First-principles data

SrMnP₂O₇ (P2₁/c) / HSE06 hybrid DFT / magnitude of the largest Mn magnetic moment within atomic spheres 4.18 μB
sodium actinium plutonium selenide Na₃Ac₂PuSe₆ (C2/m) / r2SCAN+rVV10 / ⟨q_Bader⟩(Na) 0.86 e / ⟨q_Bader⟩(Ac) 1.98 e / ⟨q_Bader⟩(Pu) 1.75 e / ⟨q_Bader⟩(Se) -1.38 e
CuPO₃F·2H₂O (P2₁/c) / r2SCAN+rVV10 / hydrostatic pressure coefficient of the energy gap 11.6 meV/GPa / calculated hydrostatic deformation potential of the gap (dE_g/dlnV) -0.39 eV / calculated rate of change of the minimum vertical gap with the natural logarithm of volume -0.42 eV / fractional change in magnetic moment per fractional change in volume -0.07 / bulk modulus B 33.3 GPa
Cs2Rb5O2Cl3 (I4/mmm) / r2SCAN+rVV10 / average Bader volume of Cs 41.9 Å³ / average Bader volume of Rb 28.0 Å³ / average Bader volume of O 18.7 Å³ / average Bader volume of Cl 41.7 Å³